We ran LAK on r2SCAN geometries on an O atom (bonded to 2 Ga and 1 Zn; to 2 Ga and 2 Zn without the defect; 3.25 Å from the defect) at an O vacancy (charge 0; the missing O was bonded to 4 Zn; nearest metals Zn at 1.8 Å, Zn at 1.8 Å, Zn at 1.9 Å, Zn at 3.0 Å and Ga at 3.3 Å) in amorphous Ga-Zn oxide (Ga:Zn = 1:1) (remark: such values missed their lab check; a learned potential made the glass) and found that its ¹⁷O QCC (C_Q) is 3.12 MHz.

We ran RPBE//r2SCAN+rVV10 on the removal of one surface atom as H2O(g) on rearranged OH-bearing amorphous SiO2 surface at an adsorbed HF coverage of 4.1 nm⁻² (A = 1.45 nm² per surface cell) (remark: not checked against measurements; a rebuilt layer, which a real surface needn't reach; an upper bound; one patch of a glass that a learned potential made) and found that its energy cost of removal at the easiest site found, with any ligands abstracted from the surface is 0.45 eV.

We ran a mean-field microkinetic model on rev-vdW-DF2 (worse than guessing on published processes) on thermal ALD of Mo5Si3 on Si-terminated Mo5Si3(110) from Mo(C6H6)2, then SiH4 (doses: 10 Pa for 2 s then 100 Pa for 10 s, with 5 s purges) (remark: this model missed its lab check; the model has no sink for the precursor's carbon, so any that stays limits growth; no growth of Mo5Si3, with solid SiC favoured; that may be false, as this functional puts deposition too far uphill) and found that its net Mo GPC at 300 °C is 0.00 atoms/nm², its net Si GPC at 300 °C is 0.00 atoms/nm², its net Mo GPC at 400 °C is 0.0071 atoms/nm² and its net Si GPC at 400 °C is 0.014 atoms/nm².

When a parallel bilayer of GaSe-type AlS on PtS2 midway between AbC AbbA and AbC BccB stacking (sites lettered from the bottom, anions in capitals, strained to a common lattice) is calculated with HSE06-D3(BJ) on r2SCAN+rVV10 geometries (remark: not checked against measurements; sensitive to the layer spacing, which this method didn't relax), the energy relative to AbC AbbA stacking is 26.04 meV per unit cell.

When a beryllium–lithium defect pair (Be_Ga–Li_Ga) in β-gallium sesquioxide (most stable configuration of each charge state) is calculated with HSE06 hybrid DFT (remark: the supercell may bias an open shell's anisotropy; not checked against measurements), the ΔEf (q = -2, EF = E_VBM) at a hydrostatic volume change ΔV/V0 = -1.5% is -50 meV, the ΔEf (q = -2, EF = E_VBM) at a hydrostatic volume change ΔV/V0 = +1.5% is 32 meV, the strain-induced shift in formation energy under -2% in-plane biaxial strain on (001), q = -2, EF = E_VBM is -76 meV, the strain-induced shift in formation energy under +2% in-plane biaxial strain on (001), q = -2, EF = E_VBM is -257 meV, the ΔEf (q = -2, EF = E_VBM) at -1% strain under uniaxial stress along [100] is 16 meV and the ΔEf (q = -2, EF = E_VBM) at +1% strain under uniaxial stress along [100] is -28 meV.

When an O atom (bonded to 1 Ga and 2 Zn at 1.83 to 1.90 Å) in amorphous Ga-Zn oxide (Ga:Zn = 1:2) (defect-free, quenched sample 6) is calculated with r2SCAN meta-GGA (remark: such values missed their lab check; a learned potential made the glass), the ¹⁷O QCC (C_Q) is 4.45 MHz and the electric-field-gradient (EFG) asymmetry η is 0.46.

We ran PBE0-D3(BJ)//ωB97X-D3(BJ) on the gas-phase dissociative ionization e⁻ + NbCl5(NMe3) → NbCl4(NMe3) + Cl⁺ + 2 e⁻ (remark: not checked against measurements) and found that its reaction threshold energy from thermochemistry at 0 K is 15.69 eV.

When a C atom (in C2H6Ga; bonded to 3 H and Ga; one of 2 alike) of reacted GaMe3 (split into C2H6ClGa (with Cl from the slab, on Cl) and CH3 (on Ge)) on Si0.5Ge0.5(100)-(2×1):Cl with one Cl per dimer atom (surface coverage 0.82 nm⁻²) is calculated with r2SCAN+rVV10 (remark: one random arrangement of the alloy; other products may be lower), the d(C–H) is 1.09 Å, the d(C–Ga) is 1.94 Å and the vertical offset Δz from the highest non-H atom of the pre-adsorption surface is 1.8 Å.

When the gas-phase conversion of InH(CH3)2 to InH2(CH3) via protonolysis by H2 with release of CH4 is calculated with ωB97X-D3(BJ), the length of the reacting In–C bond in the first reactant is 2.15 Å, the Mayer bond index for the In-C bond that reacts in the first reactant is 1.02, the Hirshfeld partial charge on the In atom of the first reactant is 0.55 e, the r_H–H (reacting bond, reactant 2) is 0.76 Å and the order of the reacting hydrogen-hydrogen bond in the second reactant from Mayer analysis is 1.00.

We ran DD-r2SCAN on a beryllium–zirconium defect pair (Be_Al–Zr_Al) in wurtzite aluminium nitride (most stable configuration of each charge state) (remark: not checked against measurements) and found that its lowest principal value of the force dipole tensor at defect charge q = 0 (positive when it dilates the crystal) is -0.2 eV, its second-largest principal component of the elastic dipole tensor for charge state 0 (positive if the defect expands the lattice) is 8.0 eV and its maximum eigenvalue of the elastic dipole tensor Pij for q = 0 (positive = expansive) is 8.6 eV.

We ran r2SCAN+rVV10 on the clean RuO2(110) surface with an adsorbed Pd_6 cluster (no reaction with the surface) (remark: this method missed its lab check; the slab's magnetism may be an artefact) and found that its ΔE(upright or heaped − flat-lying) is -0.31 eV.

We ran HSE06 hybrid DFT on Al on C's site next to Al on C's site in C in Fd-3m (charge +1, spin 1/2, about Cs symmetry, nucleus: Al with 6 C at 1.86 to 2.30 Å and 1 Al at 2.19 Å, part of the defect, 1.94 Å from the atom with the most spin) (remark: the isotropic part lacks core polarization) and found that its isotropic ²⁷Al HFCC is -72.9 MHz and its ²⁷Al anisotropic hyperfine constant b (A∥ = a + 2b) is 15.2 MHz.